Simulation summary

scandium niobium nitride ScNbN2 (space group R-3m) by r²SCAN -> formation enthalpy -1.81 eV per atom
LuGeF7 (space group P21) by r²SCAN -> εs 6.5
strontium lanthanum silver bromide SrLaAgBr6 (space group P-6) by DD-r2SCANH with spin-orbit coupling -> bandgap difference (lowest direct − fundamental, DD-r2SCANH) 0.00 eV
lanthanum nickel phosphide LaNiP (space group P-6m2) by r²SCAN -> cell volume per atom 19.2 Å^3/atom